a free-standing (110) film of 8 cation layers cut from polar orthorhombic (Pca21) ZrO2, polar axis c, in-plane lattice relaxed, with areas as cut, bare / r2SCAN+rVV10 (remark: not checked against measurements) / fraction of the bulk polar displacement present at the slab centre, along the bulk polar direction 94 % / abs. IP polar displacement, cations vs. anions, film center 0.273 Å / magnitude of the cation off-centring relative to the anions, perpendicular to the surface, at the centre of the film 0.000 Å